Simulation summary

According to r²SCAN, Ga<sub>7</sub>IrLa<sub>2</sub> (P-4m2) has a field gradient Vzz (Ir) of -15.1 ×10²¹ V/m² and a field gradient's asymmetry (Ir) of 0.00.
According to r²SCAN, Au<sub>2</sub>CaGe<sub>2</sub> (I4/mmm) has a field gradient Vzz (Au) of -25.8 ×10²¹ V/m² and a field gradient's asymmetry (Au) of 0.00.
At the r²SCAN+rVV10 level, RhNiSrBa (R3m) shows a field gradient Vzz (Rh) of 0.31 ×10²¹ V/m² and a field gradient's asymmetry (Rh) of 0.00.
At the r²SCAN+rVV10 level, LaCeAg2Sb4 (P4mm) shows a field gradient Vzz (La) of 3.57 ×10²¹ V/m², a field gradient's asymmetry (La) of 0.00, a quadrupole coupling size (La) of 17.8 MHz, a highest NQR line (La) of 3.81 MHz, a field gradient Vzz (Ag) of 0.78 ×10²¹ V/m² and a field gradient's asymmetry (Ag) of 0.97.
According to r²SCAN+rVV10, IrAg<sub>2</sub>CsCl<sub>8</sub> (P-1) has a field gradient Vzz (Ag) of 1.11 ×10²¹ V/m² and a field gradient's asymmetry (Ag) of 0.98.
At the r²SCAN level, Pt<sub>2</sub>Ru<sub>3</sub>V<sub>3</sub> (Pmmm) shows a field gradient Vzz (Pt) of -3.69 ×10²¹ V/m² and a field gradient's asymmetry (Pt) of 0.63.
At the r²SCAN level, AuPt<sub>6</sub>Fe<sub>2</sub> (C2/m) shows a field gradient Vzz (Au) of -12.1 ×10²¹ V/m², a field gradient's asymmetry (Au) of 0.15, a quadrupole coupling size (Au) of 161 MHz and a highest NQR line (Au) of 80.6 MHz.
According to r²SCAN+rVV10, AuHgRbS<sub>2</sub> (P2/c) has a field gradient Vzz (Hg) of 17.8 ×10²¹ V/m² and a field gradient's asymmetry (Hg) of 0.42.
According to r²SCAN+rVV10, IrTlBr<sub>6</sub> (C2/m) has a field gradient Vzz (Ir) of 13.5 ×10²¹ V/m², a field gradient's asymmetry (Ir) of 0.29, a quadrupole coupling size (Ir) of 267 MHz and a highest NQR line (Ir) of 135 MHz.
At the r²SCAN level, Yb2Pd3AuSi4 (P-4m2) shows a field gradient Vzz (Au) of -0.95 ×10²¹ V/m², a field gradient's asymmetry (Au) of 0.00, a quadrupole coupling size (Au) of 12.6 MHz and a highest NQR line (Au) of 6.31 MHz.
According to r²SCAN, NiPtSb (P21/m) has a field gradient Vzz (Pt) of -9.89 ×10²¹ V/m² and a field gradient's asymmetry (Pt) of 0.22.
At the r²SCAN level, IrLaGe (P2<sub>1</sub>3) shows a field gradient Vzz (Ir) of 30.7 ×10²¹ V/m² and a field gradient's asymmetry (Ir) of 0.00.
At the r²SCAN level, Zr4NiIr (I422) shows a field gradient Vzz (Ir) of -17.2 ×10²¹ V/m², a field gradient's asymmetry (Ir) of 0.00, a quadrupole coupling size (Ir) of 339 MHz and a highest NQR line (Ir) of 170 MHz.
According to r²SCAN+rVV10, HgSb<sub>2</sub>I<sub>6</sub> (P-31m) has a field gradient Vzz (Hg) of -3.71 ×10²¹ V/m², a field gradient's asymmetry (Hg) of 0.01, a quadrupole coupling size (Hg) of 34.7 MHz and a highest NQR line (Hg) of 17.3 MHz.
According to r²SCAN+rVV10, AuLaBaSe<sub>3</sub> (Cmcm) has a field gradient Vzz (Au) of -9.52 ×10²¹ V/m², a field gradient's asymmetry (Au) of 0.78, a quadrupole coupling size (Au) of 126 MHz and a highest NQR line (Au) of 69.0 MHz.
According to r²SCAN+rVV10, AuSbI<sub>4</sub> (C2/c) has a field gradient Vzz (Au) of -38.1 ×10²¹ V/m², a field gradient's asymmetry (Au) of 0.05, a quadrupole coupling size (Au) of 504 MHz and a highest NQR line (Au) of 252 MHz.
At the r²SCAN level, CaMg9Au2 (I41/amd) shows a field gradient Vzz (Au) of 10.1 ×10²¹ V/m² and a field gradient's asymmetry (Au) of 0.42.
According to r²SCAN, Ga<sub>3</sub>Ir<sub>2</sub>RhTi<sub>3</sub> (P-62m) has a field gradient Vzz (Ir) of 22.6 ×10²¹ V/m², a field gradient's asymmetry (Ir) of 0.00, a quadrupole coupling size (Ir) of 446 MHz and a highest NQR line (Ir) of 223 MHz.
According to r²SCAN+rVV10, Bi<sub>6</sub>IrCo (C2/m) has a field gradient Vzz (Ir) of -2.48 ×10²¹ V/m² and a field gradient's asymmetry (Ir) of 0.31.
At the r²SCAN level, AuCo<sub>2</sub>Th<sub>2</sub> (Cmmm) shows a field gradient Vzz (Th) of 7.72 ×10²¹ V/m², a field gradient's asymmetry (Th) of 0.44, a quadrupole coupling size (Th) of 581 MHz and a highest NQR line (Th) of 168 MHz.
At the r²SCAN level, PrOs4P12 (Im-3) shows a field gradient Vzz (Os) of 19.2 ×10²¹ V/m², a field gradient's asymmetry (Os) of 0.00, a quadrupole coupling size (Os) of 400 MHz and a highest NQR line (Os) of 200 MHz.
According to r²SCAN+rVV10, HgAgRbBr<sub>5</sub> (C2/c) has a field gradient Vzz (Hg) of 21.0 ×10²¹ V/m², a field gradient's asymmetry (Hg) of 0.21, a quadrupole coupling size (Hg) of 196 MHz and a highest NQR line (Hg) of 98.9 MHz.
According to r²SCAN, PtCo<sub>2</sub>Y<sub>5</sub> (I4/mcm) has a field gradient Vzz (Pt) of -13.7 ×10²¹ V/m² and a field gradient's asymmetry (Pt) of 0.92.
At the r²SCAN level, Pt<sub>4</sub>TaLa<sub>2</sub>Ge<sub>3</sub> (P-4m2) shows a field gradient Vzz (La) of -3.82 ×10²¹ V/m².
According to r²SCAN, Mn3Pt (P63/mmc) has a field gradient Vzz (Mn) of 1.60 ×10²¹ V/m², a field gradient's asymmetry (Mn) of 0.17, a field gradient Vzz (Pt) of 15.9 ×10²¹ V/m² and a field gradient's asymmetry (Pt) of 0.07.
According to r²SCAN, Au<sub>4</sub>AgMg<sub>2</sub>Y (R-3m) has a field gradient Vzz (Ag) of -0.58 ×10²¹ V/m².
According to r²SCAN, Ca3Ir2Zn9 (Immm) has a field gradient Vzz (Ir) of -9.04 ×10²¹ V/m², a field gradient's asymmetry (Ir) of 0.59, a quadrupole coupling size (Ir) of 178 MHz and a highest NQR line (Ir) of 94.2 MHz.
According to r²SCAN+rVV10, RbCu2AuS2 (C2/m) has a field gradient Vzz (Au) of -44.2 ×10²¹ V/m², a field gradient's asymmetry (Au) of 0.07, a quadrupole coupling size (Au) of 585 MHz and a highest NQR line (Au) of 293 MHz.
At the r²SCAN level, IrNi<sub>3</sub>Ca<sub>2</sub>Sb<sub>4</sub> (P-4m2) shows a field gradient Vzz (Ir) of -8.03 ×10²¹ V/m² and a field gradient's asymmetry (Ir) of 0.00.
According to r²SCAN, Al<sub>9</sub>Au<sub>4</sub>Y<sub>11</sub> (Cmmm) has a field gradient Vzz (Au) of 23.4 ×10²¹ V/m², a field gradient's asymmetry (Au) of 0.40, a quadrupole coupling size (Au) of 309 MHz and a highest NQR line (Au) of 159 MHz.
According to r²SCAN, Zn<sub>2</sub>IrSr (R3m) has a field gradient Vzz (Ir) of 18.5 ×10²¹ V/m² and a field gradient's asymmetry (Ir) of 0.00.
According to r²SCAN+rVV10, C<sub>14</sub>H<sub>20</sub>AuNS (P-1) has a field gradient Vzz (N) of 0.69 ×10²¹ V/m², a field gradient's asymmetry (N) of 0.19, a quadrupole coupling size (N) of 0.342 MHz, a field gradient Vzz (Au) of -76.4 ×10²¹ V/m² and a field gradient's asymmetry (Au) of 0.15.